Computed values

Si3C2Ge (Imm2) was studied in r2SCAN, where its density of electronic states g(E) within roughly 0.2 eV on either side of the Fermi level equals 0.126 states/eV per atom. An ultrathin sheet of InSbTe3 (R3m, no. 160) (3 monolayers) was studied in LDA (remark: doubtful), where its density of electronic states g(E) within roughly 0.2 eV on either side of the Fermi level equals 0.155 states/eV per atom. Within PBE, a (100) slab of Ni2GaAs (Pmn2_1, no. 31) (6.9-Å-thick slab) is found to have a density of electronic states g(E) within roughly 0.2 eV on either side of the Fermi level of 0.543 states/eV per atom. Within PBE, RbCd4As3 (R-3m) (remark: doubtful) is found to have a density of electronic states g(E) within roughly 0.2 eV on either side of the Fermi level of 0.028 states/eV per atom. Within LDA, a (11-20) slab of BaSi2 (P6/mmm, no. 191) (16.4-Å-thick slab) is found to have a density of electronic states g(E) within roughly 0.2 eV on either side of the Fermi level of 0.429 states/eV per atom. A (001) slab of NiSi (Pmmn, no. 59) (14.0-Å-thick slab) was studied in PBEsol, where its density of electronic states g(E) within roughly 0.2 eV on either side of the Fermi level equals 0.409 states/eV per atom. The (100) surface of Cs2ZrPAs (Immm) (10.3 Å film) was studied in PBE, where its density of electronic states g(E) within roughly 0.2 eV on either side of the Fermi level equals 0.870 states/eV per atom. The (010) surface of TiMo (Cmmm) (11.5 Å film) was studied in PBE, where its density of electronic states g(E) within roughly 0.2 eV on either side of the Fermi level equals 1.116 states/eV per atom.